Simulation summary

* a single Ir adatom on Ru(0001) under 1.5% of biaxial tension: r2SCAN+rVV10 shortest adatom–Ru bond length at the saddle point of the hop with the lowest activation energy 2.36 Å, height above the topmost atom of the clean surface at the saddle point of the lowest-barrier hop 1.79 Å, atoms-in-molecules (AIM) charge at the saddle point of the minimum-barrier hop -0.36 e, absolute Hirshfeld spin moment of the adatom at the saddle point of the easiest hop 0.96 μB